SiTe2, neutral vacant Si site (Va(Si)) in a sheet, 36-atom simulation cell by vdW-DF-C09 -> WF 4.97 eV